Simulation summary

formula & symmetry & case & theory & remark & result \\
\hline
Ba2Si & Pnma & interstitial Ba & HSE06 & further charges may be stable & (1+/2+) charge transition level above the VBM 0.29 eV; (1+/2+) charge transition level below the CBM 0.01 eV; (0/1+) charge transition level above the VBM 0.30 eV; donor ionization energy (0/1+) 0.00 eV \\
rubidium potassium sulfide (RbKS) & Pnma & point defect V_{S} & HSE06 & further charges may be stable & (1+/2+) charge transition level above the VBM 1.21 eV; (1+/2+) charge transition level below the CBM 2.20 eV; (0/1+) charge transition level above the VBM 2.55 eV; donor ionization energy (0/1+) 0.86 eV \\
beta-SbO2 & C2/c & point defect S_{O}, on the 8f position with (x, y, z) = (0.19, 0.45, 0.68) & HSE06 & further charges may be stable & (3+/4+) charge transition level above the VBM 0.19 eV; (3+/4+) charge transition level below the CBM 3.33 eV; (1+/3+) charge transition level above the VBM 0.33 eV; (1+/3+) charge transition level below the CBM 3.18 eV; (0/1+) charge transition level above the VBM 0.82 eV; donor ionization energy (0/1+) 2.69 eV \\
AlPS4 & P-42c & point defect H_{i} & HSE06 & further charges may be stable & (1-/1+) charge transition level above the VBM 1.95 eV; (1-/1+) charge transition level below the CBM 1.78 eV \\
CdPtGeO5 & C2/c & point defect F_{O}, at (0, 0.09, 0.25) on a 4e lattice site & HSE06 & - & (0/1+) charge transition level above the VBM 1.75 eV; donor ionization energy (0/1+) 0.61 eV; acceptor ionization energy (1-/0) 1.79 eV; (1-/0) charge transition level below the CBM 0.57 eV \\
baddeleyite-type HfO2 & - & Ti_{Hf}-S_{O} pair & PBE0 & S_O–Ti_Hf(+6) may not be converged; the host may rearrange around S_O–Ti_Hf(+6) & (4+/6+) charge transition level above the VBM 1.18 eV \\
lithium samarium antimonide (Li3SmSb2) & P-3m1 & point defect Li_{i} & r²SCAN with HSE06 band edges & 4f levels left out & (0/1+) charge transition level above the VBM 0.07 eV; donor ionization energy (0/1+) 0.00 eV \\
Zn2TeSe & P3m1 & point defect Li_{Zn}, 1a (0, 0, 0) & HSE06 & - & acceptor ionization energy (1-/0) 0.08 eV; (1-/0) charge transition level below the CBM 1.42 eV \\
hafnon (HfSiO4) & - & H_{i}-F_{O} pair & PBE0 & the host may rearrange around F_O–H_i(-2); some electrons of F_O–H_i(-4) may be the host's own & (4-/2-) charge transition level above the VBM 7.30 eV \\
V2O3(SeO4)2 & C2/c & point defect F_{O}, on the 8f position with (x, y, z) = (0.15, 0.12, 0.91) & HSE06 & - & (0/1+) charge transition level above the VBM 1.85 eV; donor ionization energy (0/1+) 1.89 eV \\
BaGe4O9 & P321 & F on O's site, site 6g at 0.11 0.79 0.69 & r²SCAN with HSE06 band edges & The perfect crystal gains by a distortion that a defect or a carrier set off in another calculation, so it is probably unstable at 0 K, and these numbers are for the undistorted form & (1-/1+) charge transition level above the VBM 3.87 eV; (1-/1+) charge transition level below the CBM 1.33 eV \\
berndtite (SnS2) & P-3m1 & point defect P_{S} & HSE06 & further charges may be stable & (1+/3+) charge transition level above the VBM 1.08 eV; (1+/3+) charge transition level below the CBM 1.32 eV; (1-/1+) charge transition level above the VBM 1.17 eV; (1-/1+) charge transition level below the CBM 1.23 eV \\